Simulation summary

Calculations on NiMo2Si2 [C2/m, no. 12] with r2SCAN yield an average Ni-site bond length (4 nearest neighbors) of 2.205 Å.
Calculations on Cs2NiIClBr2 [Pm, no. 6] with HSE06 yield an average Ni-site bond length (4 nearest neighbors) of 2.365 Å.
Calculations on NiTaF6 [C2/m, no. 12] with r2SCAN+rVV10 yield an average Ni-site bond length (4 nearest neighbors) of 1.995 Å.